Within DFT (r2SCAN), AgCoSeS (space group Cm, No. 8) (remark: doubtful: the cell and its end members may not have kept one structure) is found to have a mixing energy relative to AgCoS₂ and AgCoSe₂ in the R3̄m structure of 4.135 meV/atom.
Within DD-r²SCANH, YInGaAlN₄ (space group Pm, No. 6) is found to have a calculated E_gap of 2.7 eV.
In3NP2 (space group C222) was studied in DFT (r2SCAN) (remark: without LO-TO splitting), where its highest-frequency Γ mode without LO–TO splitting equals 473 cm^-1.
HfSnPtSe₃S₃ (space group P1, No. 1) was studied in BEEF-vdW, where its enthalpy of formation equals -0.7 eV atom⁻¹.
Within AM05, B₂NP (space group I4̄2d, No. 122) (at 3 GPa) is found to have a volume per atom of 8 Å^3/atom.
Within rev-vdW-DF2, CsAuZnSe2 (space group Cmme) is found to have an enthalpy of formation of -0.7 eV atom⁻¹.
Within DFT-PBEsol, AlNbO₄ (space group F4̄3m, No. 216) is found to have an electron effective mass m* of 2.28 m₀.
Within HSE06+BSE, Mg₃ZnO₄ (space group R3̄m, No. 166) (under uniaxial strain of +1.6% in the [11̄00] direction) is found to have a ground-state direct-exciton binding energy of 0.566 eV and a refractive index at 589 nm including excitonic effects of 1.905.
Within DFT-PBEsol, AuRhO₂ (space group P6₃/mmc, No. 194) is found to have a C13 of 165.7 GPa, a C33 of 380.4 GPa, a C44 of 31.93 GPa, a VRH Poisson's ratio of 0.382, a longitudinal acoustic velocity (polycrystalline average) of 4.845 km/s and a speed of sound (shear waves, polycrystal) of 2.118 km/s.
Within SevenNet-l3i5 (machine-learned potential), pyrite-type SiN₂ (under uniaxial strain of -2% in the [111] direction) is found to have an E_strain of 5.966 meV/atom and a σ (uniaxial, tension positive) of -12.57 GPa.
Within PET-OMAD-S (machine-learned potential), Ge₂N₂O (space group I4/mmm, No. 139) is found to have a lowest ω_opt(Γ) (< 0 if imaginary) of 119.3 cm^-1.
Within DFT (LDA), Rb₄PbP₂ (space group R3̄m, No. 166) is found to have a N(E) within ~0.2 eV of EF of 1.273 states/eV per atom, a polycrystalline shear modulus in the Voigt-Reuss-Hill approximation of 5.86 GPa, a polycrystalline Young's modulus (Hill) of 15.61 GPa, a C11 of 29.59 GPa, a C12 of 13.84 GPa and a C13 of 11.33 GPa.